First-principles data

formula  space group  system  functional  average nearest-neighbor outward relaxation at the defect site [Å]  maximum change in position of a host atom [Å]
ScCu2GaO4  P-3m1  neutral Sc-on-Cu antisite, 32-atom cell  DFT-r2SCAN  0.122  0.124
rhombohedral zinc tin trioxide  R32, #155  neutral Zn-site vacancy, periodic cell with 40 atoms  DFT-r2SCAN  0.138  0.232
HfZrTiN3  Imm2  neutral Zr vacancy, 30-atom cell  DFT-PBEsol  0.055  0.131
monoclinic lead zirconate titanate 50/50  Pm, #6  neutral O-site vacancy (next to 2 Ti), periodic cell with 30 atoms  DFT-PBEsol  0.194  0.235
orthorhombic niobium mononitride  Amm2, #38  neutral Nb-site vacancy, (11-20)-oriented, in-plane biaxial strain of -0.75%, supercell size 32 atoms  DFT-PBE  0.110  0.147
AgYO2  P63/mmc  neutral Y vacancy, 32-atom cell  DFT-PBEsol  0.260  0.260
rutile stannic oxide  P4$_2$/mnm, #136  neutral O-site vacancy, periodic cell with 24 atoms  DFT-PBE  -0.046  0.075
tetragonal Ta$_3$CaSr$_2$O$_9$  P4/mmm, #123  neutral Ta-site vacancy (site 1 of 2), periodic cell with 30 atoms  DFT-PBEsol  0.096  0.377
cubic metallic lithium  Im-3m, #229  neutral vacancy, periodic cell with 54 atoms  DFT-r2SCAN  -0.212  0.212
trigonal Al$_3$InN$_3$As  P3m1, #156  neutral As-site vacancy, +3% biaxial strain in the (0001) plane of the ordered structure, 32-atom supercell  DFT-PBEsol  -0.074  0.477
Pt3S2Se4  P-3m1  neutral S-on-Se antisite (site 2 of 2), 36-atom cell  PBE+D3(BJ)  -0.032  0.075
trigonal Ta$_2$HfC$_3$  P-3m1, #164  neutral Ta on the Hf site, periodic cell with 48 atoms  DFT-PBEsol  -0.034  0.035
CaFe2PAs  I4mm  neutral P vacancy, 25-atom cell  DFT-PBEsol  -0.153  0.160
cubic SrTiO3  Pm-3m  neutral O vacancy, 40-atom cell  DFT-PBEsol  0.075  0.107
cubic SnPtMgLi  F-43m, #216  neutral Mg on the Sn site, periodic cell with 32 atoms  DFT-PBEsol  0.009  0.020
tetragonal bismuth oxyselenide  I4/mmm, #139  neutral O-site vacancy, periodic cell with 25 atoms  DFT-PBE  -0.037  0.042
2H-carborundum  -  neutral C-site vacancy, (0001)-oriented, in-plane biaxial strain of +1.5%, supercell size 36 atoms  DFT-PBE  -0.026  0.067
orthorhombic TiHfSi$_4$  Amm2, #38  neutral Ti-site vacancy, periodic cell with 30 atoms  DFT-PBEsol  -0.092  0.158
trigonal Mo$_2$W$_2$SSe$_7$  P3m1, #156  neutral Se on the Mo site (site 2 of 2), periodic cell with 36 atoms  PBE+D3(BJ)  0.155  0.199
tetragonal Ga$_6$PdLa  P4/mmm, #123  neutral Pd on the Ga site (next to 3 Ga and 2 Pd), periodic cell with 32 atoms  DFT-PBE  0.003  0.168
Li2Fe2CS  P4mm  neutral Fe vacancy, 24-atom cell  DFT-PBEsol  0.042  0.448
trigonal In$_6$AsSb$_5$  P3m1, #156  neutral Sb on the In site (site 6 of 6), periodic cell with 36 atoms  DFT-r2SCAN  0.129  0.180
trigonal Ga$_3$PSb$_2$  P3m1, #156  neutral Sb-site vacancy (site 3 of 4), periodic cell with 36 atoms  DFT-PBE  -0.800  2.966
rhombohedral Ga$_2$In$_2$SSe$_3$  R3m, #160  neutral Se-site vacancy (site 3 of 3), periodic cell with 32 atoms  PBE+D3(BJ)  -0.266  0.274